According to r²SCAN+rVV10, the reaction Si-N + HBr → Si-Br + H-N of one molecule with one Si-N bond in amorphous SiOCN with 11% H (modelled as Si40O40N18C10H14) (at one 1.69 Å bond picked for a low transition state, with the attacked Si bonded to 2 O and 2 N, and the leaving N to 1 H and 2 Si at angles of 117° and 135° to the bond, at the transition state) (remark: the glass is a bond-switching model; the highest of 2 saddles; the attacked bond doesn't fully break) has a Bader charge on the attacked Si atom of 3.11 e, a Bader effective charge of the departing N atom of -1.73 e, a Bader charge of the bromine from the molecule of -0.69 e and an AIM charge on the hydrogen atom being transferred of 0.44 e.